We ran HSEsol on the (001) face of Pd-Au-Ag-Cu compound Pd₂Au₂AgCu₂ in C2/m, #12 (17.7 Å film) (remark: doubtful: it includes the strain energy of another functional's geometry) and found that its specific surface energy is 1.5 J m-2.
When Ru_Ir in Ti-Fe-Ir-Ga compound TiFeIrGa in F-43m, #216 (1 in 8) is calculated with r2SCAN meta-GGA, the computed energy separation between the highest filled and lowest empty states is 0.000 eV.
We ran vdW-DF-cx on Li_In (site 1 of 2) in indium telluride (In₃Te₄) in R-3m, #166 (1 in 12) and found that its density of states within about 0.4 eV of the Fermi energy is 0.266 states/eV per atom.
When Ba3Mg3Au6ZnCd2 in C2 is calculated with SG4 (remark: doubtful: it includes the strain energy of another functional's geometry), the mixing energy relative to BaMgAu₂Zn and BaMgAu₂Cd in the C2 structure is 5.513 meV per atom.
We ran WC+SOC on the Zr-Cd compound ZrCd in P4/nmm, #129 and found that its density of states within about 0.2 eV of the Fermi energy is 0.735 states/eV per atom and its average Fermi velocity is 3.852 10⁵ m/s.
When a film with its surfaces parallel to the (001) planes of Ag-Cu-Al compound Ag₂Cu₃Al (about 13 Å thick (on the ordered crystal's own axes)) is calculated with HSE06 hybrid DFT, the computed VBM–CBM gap is 0.0 eV.
We ran r2SCAN meta-GGA on Zn_Bi in bismuth aluminum oxide (Bi₂Al₄O₉) in Pbam, #55 (1 in 4) and found that its cell parameter a is 7.703 angstrom, its cell parameter along the b axis is 8.012 angstrom, its lattice parameter c is 5.757 angstrom, its avg. dopant–NN distance (4 neighbors) is 1.985 angstrom and its relative change in volume per atom is -0.809 %.
When a (0001) film of Mg4PdZn2 (about 7 Å thick (on the ordered crystal's own axes)) is calculated with optB88-vdW, the computed VBM–CBM gap is 0.0 eV.